Calculated properties

scalar-relativistic CCSD(T) gives an isolated neutral Cd–In atom pair (lowest electronic state found, relative to the separate atoms) (remark: not checked against measurements) an energy relative to the separated atoms at R = 2.8 Å of -0.127 eV.

scalar-relativistic ωB97M-V predicts that an isolated pair of neutral Ca and As atoms (lowest electronic state found, relative to the separate atoms) (remark: not checked against measurements) has an energy relative to the separated atoms at R = 1.1 Å of 75.46 eV, an energy relative to the separated atoms at R = 1.2 Å of 49.54 eV, an energy relative to the separated atoms at R = 1.3 Å of 32.82 eV, an energy relative to the separated atoms at R = 1.4 Å of 22.03 eV, an energy relative to the separated atoms at R = 1.5 Å of 14.98 eV and an energy relative to the separated atoms at R = 1.6 Å of 10.18 eV.

scalar-relativistic PBE0 gives an isolated neutral Zn–Hf atom pair (lowest electronic state found, relative to the separate atoms) (remark: not checked against measurements) an energy relative to the separated atoms at R = 0.35 Å of 7639.5 eV, an energy relative to the separated atoms at R = 0.4 Å of 5135.9 eV, an energy relative to the separated atoms at R = 0.45 Å of 3581.5 eV, an energy relative to the separated atoms at R = 0.5 Å of 2566.8 eV, an energy relative to the separated atoms at R = 0.6 Å of 1374.5 eV and an energy relative to the separated atoms at R = 0.7 Å of 746.8 eV.

scalar-relativistic PBE0 predicts that an isolated neutral Cd–Ta atom pair (lowest electronic state found, relative to the separate atoms) (remark: not checked against measurements) has an energy relative to the separated atoms at R = 0.9 Å of 414.4 eV and an energy relative to the separated atoms at R = 1 Å of 257.0 eV.

scalar-relativistic Hartree-Fock gives an isolated pair of neutral O and Mo atoms (lowest electronic state found, relative to the separate atoms) (remark: not checked against measurements) an energy relative to the separated atoms at R = 0.45 Å of 928.5 eV, an energy relative to the separated atoms at R = 0.5 Å of 691.5 eV, an energy relative to the separated atoms at R = 0.6 Å of 391.6 eV, an energy relative to the separated atoms at R = 0.7 Å of 218.0 eV, an energy relative to the separated atoms at R = 0.8 Å of 120.7 eV and an energy relative to the separated atoms at R = 0.9 Å of 67.55 eV.

scalar-relativistic LDA gives an isolated pair of neutral Ge and Ag atoms (lowest electronic state found, relative to the separate atoms) (remark: not checked against measurements) an energy relative to the separated atoms at R = 0.7 Å of 691.3 eV, an energy relative to the separated atoms at R = 0.8 Å of 424.7 eV, an energy relative to the separated atoms at R = 0.9 Å of 266.7 eV, an energy relative to the separated atoms at R = 1 Å of 166.5 eV, an energy relative to the separated atoms at R = 1.1 Å of 102.3 eV and an energy relative to the separated atoms at R = 1.2 Å of 62.88 eV.

scalar-relativistic LDA predicts that an isolated neutral Cu–Ag atom pair (lowest electronic state found, relative to the separate atoms) (remark: not checked against measurements) has an energy relative to the separated atoms at R = 0.7 Å of 604.7 eV, an energy relative to the separated atoms at R = 0.8 Å of 361.8 eV, an energy relative to the separated atoms at R = 0.9 Å of 225.2 eV, an energy relative to the separated atoms at R = 1 Å of 142.1 eV, an energy relative to the separated atoms at R = 1.1 Å of 89.63 eV and an energy relative to the separated atoms at R = 1.2 Å of 56.09 eV.

scalar-relativistic PBE0 gives an isolated neutral S–Pb atom pair (lowest electronic state found, relative to the separate atoms) (remark: not checked against measurements) an energy relative to the separated atoms at R = 0.3 Å of 7713.8 eV, an energy relative to the separated atoms at R = 0.35 Å of 5213.9 eV, an energy relative to the separated atoms at R = 0.4 Å of 3634.6 eV, an energy relative to the separated atoms at R = 0.45 Å of 2591.0 eV, an energy relative to the separated atoms at R = 0.5 Å of 1891.6 eV and an energy relative to the separated atoms at R = 0.6 Å of 1076.9 eV.

scalar-relativistic MP2 gives an isolated neutral C–Ag atom pair (lowest electronic state found, relative to the separate atoms) (remark: not checked against measurements) an energy relative to the separated atoms at R = 0.15 Å of 9285.4 eV, an energy relative to the separated atoms at R = 0.2 Å of 5470.3 eV, an energy relative to the separated atoms at R = 0.25 Å of 3437.8 eV, an energy relative to the separated atoms at R = 0.3 Å of 2248.5 eV, an energy relative to the separated atoms at R = 0.35 Å of 1531.5 eV and an energy relative to the separated atoms at R = 0.4 Å of 1084.9 eV.

scalar-relativistic r2SCAN gives an isolated neutral V–Co atom pair (lowest electronic state found, relative to the separate atoms) (remark: not checked against measurements) an energy relative to the separated atoms at R = 0.2 Å of 11396.7 eV, an energy relative to the separated atoms at R = 0.25 Å of 6921.9 eV, an energy relative to the separated atoms at R = 0.3 Å of 4431.5 eV, an energy relative to the separated atoms at R = 0.35 Å of 2991.5 eV, an energy relative to the separated atoms at R = 0.4 Å of 2115.1 eV and an energy relative to the separated atoms at R = 0.45 Å of 1534.2 eV.

scalar-relativistic Hartree-Fock gives an isolated neutral Co–Bi atom pair (lowest electronic state found, relative to the separate atoms) (remark: not checked against measurements; lacks spin-orbit coupling, which matters here) an energy relative to the separated atoms at R = 1.6 Å of 18.47 eV, an energy relative to the separated atoms at R = 1.8 Å of 8.771 eV, an energy relative to the separated atoms at R = 2 Å of 4.219 eV and an energy relative to the separated atoms at R = 2.2 Å of 2.122 eV.

scalar-relativistic Hartree-Fock gives an isolated neutral Be–Ga atom pair (lowest electronic state found, relative to the separate atoms) (remark: not checked against measurements) an energy relative to the separated atoms at R = 0.35 Å of 709.4 eV, an energy relative to the separated atoms at R = 0.4 Å of 516.3 eV, an energy relative to the separated atoms at R = 0.45 Å of 385.1 eV, an energy relative to the separated atoms at R = 0.5 Å of 289.5 eV, an energy relative to the separated atoms at R = 0.6 Å of 164.8 eV and an energy relative to the separated atoms at R = 0.7 Å of 96.88 eV.

scalar-relativistic MP2 predicts that an isolated neutral K–I atom pair (lowest electronic state found, relative to the separate atoms) (remark: not checked against measurements) has an energy relative to the separated atoms at R = 1.5 Å of 31.06 eV, an energy relative to the separated atoms at R = 1.6 Å of 22.26 eV, an energy relative to the separated atoms at R = 1.8 Å of 10.85 eV, an energy relative to the separated atoms at R = 2 Å of 4.134 eV, an energy relative to the separated atoms at R = 2.2 Å of 0.269 eV and an energy relative to the separated atoms at R = 2.4 Å of -1.846 eV.

scalar-relativistic MP2 predicts that an isolated neutral Ar–Sc atom pair (lowest electronic state found, relative to the separate atoms) (remark: not checked against measurements) has an energy relative to the separated atoms at R = 0.2 Å of 7388.0 eV, an energy relative to the separated atoms at R = 0.25 Å of 4765.1 eV, an energy relative to the separated atoms at R = 0.3 Å of 3164.4 eV, an energy relative to the separated atoms at R = 0.35 Å of 2165.9 eV, an energy relative to the separated atoms at R = 0.4 Å of 1540.2 eV and an energy relative to the separated atoms at R = 0.45 Å of 1131.1 eV.

scalar-relativistic PBE0 predicts that an isolated neutral Be–K atom pair (lowest electronic state found, relative to the separate atoms) (remark: not checked against measurements) has an energy relative to the separated atoms at R = 0.07 Å of 9809.5 eV, an energy relative to the separated atoms at R = 0.1 Å of 5827.2 eV, an energy relative to the separated atoms at R = 0.125 Å of 4112.6 eV, an energy relative to the separated atoms at R = 0.15 Å of 3058.8 eV, an energy relative to the separated atoms at R = 0.2 Å of 1871.1 eV and an energy relative to the separated atoms at R = 0.25 Å of 1227.9 eV.

scalar-relativistic ωB97M-V predicts that an isolated neutral Li–N atom pair (lowest electronic state found, relative to the separate atoms) (remark: not checked against measurements) has an energy relative to the separated atoms at R = 0.05 Å of 4502.4 eV, an energy relative to the separated atoms at R = 0.07 Å of 2905.1 eV, an energy relative to the separated atoms at R = 0.1 Å of 1772.6 eV, an energy relative to the separated atoms at R = 0.125 Å of 1274.4 eV, an energy relative to the separated atoms at R = 0.15 Å of 955.8 eV and an energy relative to the separated atoms at R = 0.2 Å of 577.2 eV.

scalar-relativistic CCSD(T) predicts that an isolated pair of neutral Xe and Tl atoms (lowest electronic state found, relative to the separate atoms) (remark: not checked against measurements; lacks spin-orbit coupling, which matters here) has an energy relative to the separated atoms at R = 3.25 Å of 0.092 eV and an energy relative to the separated atoms at R = 3.5 Å of -0.004 eV.

scalar-relativistic ωB97M-V gives an isolated neutral Ne–Mg atom pair (lowest electronic state found, relative to the separate atoms) (remark: not checked against measurements) an energy relative to the separated atoms at R = 2.4 Å of 0.307 eV, an energy relative to the separated atoms at R = 2.6 Å of 0.185 eV, an energy relative to the separated atoms at R = 2.8 Å of 0.107 eV, an energy relative to the separated atoms at R = 3 Å of 0.058 eV and an energy relative to the separated atoms at R = 3.25 Å of 0.023 eV.

scalar-relativistic PBE0 gives an isolated neutral H–La atom pair (lowest electronic state found, relative to the separate atoms) (remark: not checked against measurements) an energy relative to the separated atoms at R = 0.05 Å of 10547.1 eV, an energy relative to the separated atoms at R = 0.07 Å of 6577.7 eV, an energy relative to the separated atoms at R = 0.1 Å of 3815.2 eV, an energy relative to the separated atoms at R = 0.125 Å of 2649.7 eV, an energy relative to the separated atoms at R = 0.15 Å of 1946.5 eV and an energy relative to the separated atoms at R = 0.2 Å of 1164.2 eV.

scalar-relativistic LDA predicts that an isolated neutral Mg–Cd atom pair (lowest electronic state found, relative to the separate atoms) (remark: not checked against measurements) has an energy relative to the separated atoms at R = 0.2 Å of 10374.1 eV, an energy relative to the separated atoms at R = 0.25 Å of 6369.2 eV, an energy relative to the separated atoms at R = 0.3 Å of 4195.5 eV, an energy relative to the separated atoms at R = 0.35 Å of 2925.8 eV, an energy relative to the separated atoms at R = 0.4 Å of 2091.0 eV and an energy relative to the separated atoms at R = 0.45 Å of 1505.4 eV.

scalar-relativistic PBE0 gives an isolated neutral H–Os atom pair (lowest electronic state found, relative to the separate atoms) (remark: not checked against measurements; lacks spin-orbit coupling, which matters here) an energy relative to the separated atoms at R = 0.45 Å of 179.5 eV, an energy relative to the separated atoms at R = 0.5 Å of 131.4 eV, an energy relative to the separated atoms at R = 0.6 Å of 72.40 eV, an energy relative to the separated atoms at R = 0.7 Å of 40.87 eV, an energy relative to the separated atoms at R = 0.8 Å of 23.05 eV and an energy relative to the separated atoms at R = 0.9 Å of 12.52 eV.

scalar-relativistic Hartree-Fock predicts that an isolated neutral Kr–Sb atom pair (lowest electronic state found, relative to the separate atoms) (remark: not checked against measurements) has an energy relative to the separated atoms at R = 3.5 Å of 0.227 eV and an energy relative to the separated atoms at R = 3.75 Å of 0.118 eV.

scalar-relativistic r2SCAN predicts that an isolated neutral Cl–Au atom pair (lowest electronic state found, relative to the separate atoms) (remark: not checked against measurements) has an energy relative to the separated atoms at R = 0.7 Å of 622.8 eV, an energy relative to the separated atoms at R = 0.8 Å of 372.4 eV, an energy relative to the separated atoms at R = 0.9 Å of 224.7 eV, an energy relative to the separated atoms at R = 1 Å of 138.2 eV, an energy relative to the separated atoms at R = 1.1 Å of 86.31 eV and an energy relative to the separated atoms at R = 1.2 Å of 54.11 eV.

scalar-relativistic LDA gives an isolated pair of neutral K and Au atoms (lowest electronic state found, relative to the separate atoms) (remark: not checked against measurements) an energy relative to the separated atoms at R = 0.3 Å of 8603.9 eV, an energy relative to the separated atoms at R = 0.35 Å of 5782.7 eV, an energy relative to the separated atoms at R = 0.4 Å of 3995.2 eV, an energy relative to the separated atoms at R = 0.45 Å of 2823.9 eV, an energy relative to the separated atoms at R = 0.5 Å of 2047.4 eV and an energy relative to the separated atoms at R = 0.6 Å of 1149.1 eV.

scalar-relativistic CCSD(T) gives an isolated pair of neutral He and Os atoms (lowest electronic state found, relative to the separate atoms) (remark: not checked against measurements; lacks spin-orbit coupling, which matters here) an energy relative to the separated atoms at R = 0.6 Å of 140.8 eV, an energy relative to the separated atoms at R = 0.7 Å of 81.70 eV, an energy relative to the separated atoms at R = 0.8 Å of 48.74 eV, an energy relative to the separated atoms at R = 0.9 Å of 29.39 eV, an energy relative to the separated atoms at R = 1 Å of 17.71 eV and an energy relative to the separated atoms at R = 1.1 Å of 10.65 eV.

scalar-relativistic MP2 gives an isolated neutral Cl–Sr atom pair (lowest electronic state found, relative to the separate atoms) (remark: not checked against measurements) an energy relative to the separated atoms at R = 1.3 Å of 40.92 eV, an energy relative to the separated atoms at R = 1.4 Å of 28.23 eV, an energy relative to the separated atoms at R = 1.5 Å of 18.82 eV, an energy relative to the separated atoms at R = 1.6 Å of 11.94 eV, an energy relative to the separated atoms at R = 1.8 Å of 3.327 eV and an energy relative to the separated atoms at R = 2 Å of -1.129 eV.

scalar-relativistic LDA predicts that an isolated pair of neutral O and Re atoms (lowest electronic state found, relative to the separate atoms) (remark: not checked against measurements) has an energy relative to the separated atoms at R = 0.2 Å of 9369.7 eV, an energy relative to the separated atoms at R = 0.25 Å of 5742.6 eV, an energy relative to the separated atoms at R = 0.3 Å of 3721.8 eV, an energy relative to the separated atoms at R = 0.35 Å of 2478.5 eV, an energy relative to the separated atoms at R = 0.4 Å of 1703.6 eV and an energy relative to the separated atoms at R = 0.45 Å of 1207.5 eV.

scalar-relativistic r2SCAN predicts that an isolated neutral Br–Hf atom pair (lowest electronic state found, relative to the separate atoms) (remark: not checked against measurements; lacks spin-orbit coupling, which matters here) has an energy relative to the separated atoms at R = 1.8 Å of 2.593 eV, an energy relative to the separated atoms at R = 2 Å of -2.096 eV and an energy relative to the separated atoms at R = 2.2 Å of -3.969 eV.

scalar-relativistic PBE0 gives an isolated pair of neutral P atoms (lowest electronic state found, relative to the separate atoms) (remark: not checked against measurements) an energy relative to the separated atoms at R = 0.125 Å of 11333.9 eV, an energy relative to the separated atoms at R = 0.15 Å of 8300.0 eV, an energy relative to the separated atoms at R = 0.2 Å of 4818.1 eV, an energy relative to the separated atoms at R = 0.25 Å of 3028.2 eV, an energy relative to the separated atoms at R = 0.3 Å of 2040.4 eV and an energy relative to the separated atoms at R = 0.35 Å of 1464.0 eV.

scalar-relativistic Hartree-Fock gives an isolated neutral N–S atom pair (lowest electronic state found, relative to the separate atoms) (remark: not checked against measurements) an energy relative to the separated atoms at R = 0.35 Å of 791.1 eV, an energy relative to the separated atoms at R = 0.4 Å of 562.5 eV, an energy relative to the separated atoms at R = 0.45 Å of 412.9 eV, an energy relative to the separated atoms at R = 0.5 Å of 312.4 eV, an energy relative to the separated atoms at R = 0.6 Å of 192.8 eV and an energy relative to the separated atoms at R = 0.7 Å of 121.0 eV.

scalar-relativistic PBE0 gives an isolated neutral He–Br atom pair (lowest electronic state found, relative to the separate atoms) (remark: not checked against measurements) an energy relative to the separated atoms at R = 0.3 Å of 594.9 eV, an energy relative to the separated atoms at R = 0.35 Å of 420.9 eV, an energy relative to the separated atoms at R = 0.4 Å of 310.0 eV, an energy relative to the separated atoms at R = 0.45 Å of 233.6 eV, an energy relative to the separated atoms at R = 0.5 Å of 177.7 eV and an energy relative to the separated atoms at R = 0.6 Å of 104.1 eV.

scalar-relativistic LDA gives an isolated neutral F–Fe atom pair (lowest electronic state found, relative to the separate atoms) (remark: not checked against measurements) an energy relative to the separated atoms at R = 0.9 Å of 44.88 eV, an energy relative to the separated atoms at R = 1 Å of 24.94 eV, an energy relative to the separated atoms at R = 1.1 Å of 12.17 eV, an energy relative to the separated atoms at R = 1.2 Å of 3.853 eV, an energy relative to the separated atoms at R = 1.3 Å of -1.042 eV and an energy relative to the separated atoms at R = 1.4 Å of -3.771 eV.